Calculated properties

| Formula | Space group | System | Theory | Result |
|---|---|---|---|---|
| Ge2Si | Pm | B substituting for Si (site 2 of 4), 1 in 8 | DFT-PBE | calculated width of the largest electronic gap close to E_F 0.311 eV; calculated gap between the highest occupied and lowest unoccupied levels 0.000 eV |
| ordered Cs0.25K0.75Cl | R-3m, rhombohedral | - | DFT-PBE | volume 34.9 Å³ per atom |
| TiSiN2O (010) surface | Cc, monoclinic | slab thickness = 11.6 Å | DFT-PBEsol | conduction band minimum below the vacuum level 3.34 eV |
| strontium dihydride | - | film, in (111) orientation,, ~10 Å thick | DFT-HSE06 | calculated bandgap energy 2.59 eV |
| ZnCd2S2Se (010) surface | Imm2, orthorhombic | slab thickness = 12.2 Å | DFT-PBEsol | surface energy σ 0.44 J m⁻² |
| ordered InSb0.25As0.25P0.5 | P-42m, tetragonal | - | DFT-PBE | density 5.031 g/cc; ⟨d_NN⟩ 2.652 angstrom; lattice parameter a 6.181 angstrom; unit-cell parameter c 6.203 angstrom; mean nearest-neighbour (NN) distance of phosphorus for a coordination number of 4 2.622 angstrom; mean nearest-neighbour (NN) distance of antimony for a coordination number of 4 2.794 angstrom |
| ordered Mg0.5Cd0.5S0.5Se0.5 (11-20) surface | P3m1, trigonal | slab thickness = 12.5 Å | HSE06@PBE | calculated bandgap energy 3.08 eV |
| HgPd | - | film, in (110) orientation,, ≈11 Å thick, Hg → Fe substitution at the outermost Hg sites | DFT (LDA) | net magnetic moment μ 0.72 Bohr magnetons per atom |